First-principles data

formula	symmetry	case	functional	remark	result	experiment
Cd3ZnTe2Se2	Pm	P1 order with 58% unlike pairs	DFT (PBEsol)	-	harmonic average of the effective mass of holes over crystal directions 0.140 m₀; configurational energy (C2 ordering taken as zero) 6.238 meV per atom	-
CsLi2Cl3	P-4m2	-	hybrid DFT (HSE06)	doubtful	harmonic average of the effective mass of holes over crystal directions 2.077 m₀	-
SnPt₄Zr₄GeSi₂	No. 6	uniaxial [001] strain of -2.4%	DFT (r2SCAN)	-	harmonic average of the effective mass of holes over crystal directions 0.411 m₀; strain energy Es 6.901 meV per atom; stress along the uniaxial loading direction (positive for tension) -4.652 GPa	-
CdAg₂SiSTe₃	No. 8	-	DFT (PBEsol)	doubtful	harmonic average of the effective mass of holes over crystal directions 0.488 m₀	-
ZnCd₅S₃Te₃	No. 8	-	AM05+U	-	harmonic average of the effective mass of holes over crystal directions 0.225 m₀	-
CuNCO	No. 8	-	LDA+U	doubtful	harmonic average of the effective mass of holes over crystal directions 3.323 m₀	-
Ga₂Al₂ScN₅	No. 119	-	DFT (r2SCAN)	-	harmonic average of the effective mass of holes over crystal directions 0.957 m₀	-
GaSeBr₇	No. 7	+2% [100] uniaxial strain, lateral dimensions fixed	rev-vdW-DF2	doubtful	harmonic average of the effective mass of holes over crystal directions 3.294 m₀	-
chalcopyrite CdSiP₂	-	biaxially strained by +0.75% in the (001) plane	DFT (LDA)	-	harmonic average of the effective mass of holes over crystal directions 0.251 m₀	unstrained CdSiP2 (chalcopyrite, I-42d): hole mass 0.7 m_e
NbBiSn₂O₆	No. 146	-	AK13	-	harmonic average of the effective mass of holes over crystal directions 0.763 m₀	-
Cs₂N₃Cl	No. 127	-	rSCAN	doubtful	harmonic average of the effective mass of holes over crystal directions 2.775 m₀	-
InGaScBN₄	No. 6	-	DFT (PBEsol)	doubtful	harmonic average of the effective mass of holes over crystal directions 0.391 m₀	-
PbLa₂SrO₆	No. 148	in the CaLa₂PbO₆ lattice	DFT (PBEsol)	-	harmonic average of the effective mass of holes over crystal directions 1.005 m₀; median energy of optical excitations 7.523 eV	-
BiNS₂F₆	No. 65	shear strain of +0.75% between the [100] and [010] directions	r2SCAN+D3(BJ)	doubtful	harmonic average of the effective mass of holes over crystal directions 1.195 m₀	-
ZrTi2Pt3Si3	P3m1	-1% biaxial strain in the (0001) plane	HLE16	-	harmonic average of the effective mass of holes over crystal directions 0.732 m₀	-
Mo₂TiHfO₁₀	No. 2	uniaxial [001] strain of +1.6%	r2SCAN+rVV10	-	harmonic average of the effective mass of holes over crystal directions 0.692 m₀; strain energy Es 2.964 meV per atom; stress along the uniaxial loading direction (positive for tension) 4.155 GPa	-